Simulation summary

Formula  Symmetry  Case  measured  Functional  Result
Hf3WO8  Pmmm  -  -  MACE-MPA-0 (machine-learned potential)  softest optical mode frequency at q = 0 (negative if unstable) -133.8 cm⁻¹
antifluorite Li2Te  -  -  -  PET-MAD-S 1.6 (machine-learned potential)  softest optical mode frequency at q = 0 (negative if unstable) 247.9 cm⁻¹
FeIr2Ni4Ge  P4/mmm  -  -  DFT (PBE)  softest optical mode frequency at q = 0 (negative if unstable) 76.31 cm⁻¹
PbCaZr2O6  P4/mmm  -  -  DFT (PBEsol)  softest optical mode frequency at q = 0 (negative if unstable) -159.7 cm⁻¹
WN  P-6m2  on the lattice of TaN  -  PET-MAD-S 1.6 (machine-learned potential)  softest optical mode frequency at q = 0 (negative if unstable) 326.3 cm⁻¹
fluorite-type CoSi2  Fm-3m  +1.2% uniaxial strain along [111]  -  CHGNet 0.3.0 (machine-learned potential)  softest optical mode frequency at q = 0 (negative if unstable) -34.99 cm⁻¹
La2Ag4LiMg  P4/mmm  -  -  PET-MAD-S 1.6 (machine-learned potential)  softest optical mode frequency at q = 0 (negative if unstable) -47.01 cm⁻¹
SnGeSi2O8  Imm2  -  -  SevenNet-l3i5 (machine-learned potential)  softest optical mode frequency at q = 0 (negative if unstable) -132.3 cm⁻¹
BaHfS3  P3m1  -  -  DFT (PBEsol)  softest optical mode frequency at q = 0 (negative if unstable) 74.70 cm⁻¹
Na5LiS6  Amm2  -  -  PET-OMat-S (machine-learned potential)  softest optical mode frequency at q = 0 (negative if unstable) -73.56 cm⁻¹
Ga4PAs2Sb  Pm  -  -  DFT (PBE)  softest optical mode frequency at q = 0 (negative if unstable) 55.01 cm⁻¹
WC-type TaC  P-6m2  -  -  PET-MAD-S 1.6 (machine-learned potential)  softest optical mode frequency at q = 0 (negative if unstable) 430.1 cm⁻¹
BiVC2  P63mc  -  -  PBE+D3(BJ)  softest optical mode frequency at q = 0 (negative if unstable) -26.29 cm⁻¹
YSc2B3N6  C2  -  -  PET-OMat-S (machine-learned potential)  softest optical mode frequency at q = 0 (negative if unstable) -85.93 cm⁻¹
Mg2STe  P-4m2  -  -  DFT (PBE)  softest optical mode frequency at q = 0 (negative if unstable) 89.23 cm⁻¹
Y2O3  R-3c  -0.75% biaxial strain in the (0001) plane  unstrained Y2O3 (Ia-3): electronic permittivity = 3.7 (from n squared); unstrained Y2O3 (bixbyite, Ia-3): refractive index = 1.91 (at 589 nm)  DFT (PBE)  softest optical mode frequency at q = 0 (negative if unstable) 144.2 cm⁻¹; mean high-frequency relative permittivity 4.133; polarization-averaged long-wavelength refractive index 2.033; optical anisotropy Δn (ne − no) -0.052